With rev-vdW-DF2, we obtain for MoF$_{3}$ on the (321) surface of molybdenum (remark: this method missed its lab check; some starts fell apart, so it may be short-lived) an adsorption energy ΔE$_{ads}$ (exothermic negative) of -5.18 eV and a formation energy, ΔE$_{form}$, using solid Mo, HF gas and H$_{2}$ gas as references of -3.67 eV.
With ωB97M-V//r²SCAN+rVV10, we obtain for BuOH adsorbed on Si0.5Ge0.5(100)-(2×1), with one H on each dimer atom (coverage 0.82 per nm², intact) (remark: not checked against measurements; one random arrangement of the alloy) an adsorbate binding energy E$_{b}$ (more negative = stronger binding) of -0.51 eV.
Calculations on AlMe3 adsorbed on GaN(10-10), with one F on each top Ga and one H on each top N (coverage 1.01 per nm², intact) with ωB97M-V//r²SCAN+rVV10 (remark: not checked against measurements; counts from the monomer, though the vapour can be largely dimers; at best metastable, as a reacted form is lower in r2SCAN+rVV10) yield an adsorbate binding energy E$_{b}$ (more negative = stronger binding) of -1.14 eV.
Calculations on CH3 adsorbed on amorphous Al2O3 with 7.2 OH per nm² (coverage 0.90 per nm², intact) with rev-vdW-DF2//r²SCAN+rVV10 (remark: not checked against measurements; one small patch, and a learned potential made the glass; the surface is metastable, as it has a lower form) yield an adsorbate binding energy E$_{b}$ (more negative = stronger binding) of -0.33 eV.
Calculations on SiF2 adsorbed on β-Si3N4(0001) with 6.0 NH2 and 6.0 NH per nm² (coverage 0.67 per nm², intact) with rev-vdW-DF2//r²SCAN+rVV10 (remark: not checked against measurements; at best metastable, as a reacted form is lower in r2SCAN+rVV10) yield an adsorbate binding energy E$_{b}$ (more negative = stronger binding) of -1.09 eV.
With rev-vdW-DF2, we obtain for CH$_{3}$F on the (110) surface of tungsten (remark: this method missed its lab check) an adsorption energy ΔE$_{ads}$ (exothermic negative) of -0.34 eV and a reaction energy to form it from the gases CH$_{4}$, HF and H$_{2}$ of 0.77 eV.
Calculations on a single N atom on AlN(0001) whose outermost Al atoms carry NH$_{2}$ (75%) and NH$_{3}$ (25%) (coverage 1.00 per nm²) with ωB97M-V//r²SCAN+rVV10 (remark: not checked against measurements; the slab has an unscreened polarization field; at best metastable, as a reacted form is lower in r2SCAN+rVV10) yield an adsorbate binding energy E$_{b}$ (more negative = stronger binding) of -0.76 eV and an E$_{ad}$ referenced to 0.5 N$_{2}$ of 4.25 eV.
Calculations on TiF$_{4}$/Ti$_{5}$Si$_{3}$(0001) with mixed Si/Ti termination with optB88-vdW//rev-vdW-DF2 (remark: the same calculation in rev-vdW-DF2 missed its lab check; the program warned about an electronic state) yield an adsorption energy ΔE$_{ads}$ (exothermic negative) of -2.53 eV and a formation energy, ΔE$_{form}$, using solid Ti, HF gas and H$_{2}$ gas as references of -8.52 eV.